{"compound": "a-In–Ga–Zn–O with cation ratio In:Ga:Zn = 10:1:1", "system": "O atom (bonded to 3 In and 1 Zn; 3.54 Å from the defect) at interstitial H (charge -1; as a hydroxyl; nearest metals In at 2.4 Å, In at 2.5 Å, In at 2.6 Å, In at 2.7 Å and In at 2.9 Å)", "method": "HSE06 on r2SCAN geometries", "remark": "such values missed their lab check; a learned potential made the glass; the structure isn't a minimum in HSE06; it may ionize in a larger cell; metals trap two of the electrons, and in HSE06 such forms are almost never as stable as charge +1; includes a lasting rearrangement of the glass", "quadrupole coupling C_Q of ¹⁷O [MHz]": -2.69}
{"compound": "amorphous Ga-Zn-O with Ga:Zn = 5:1", "system": "O atom (bonded to 2 Ga and 1 Zn at 1.83 to 1.96 Å), quenched structure 1, no defects", "method": "LAK on r2SCAN geometries", "remark": "such values missed their lab check; a learned potential made the glass", "quadrupole coupling C_Q of ¹⁷O [MHz]": 4.53}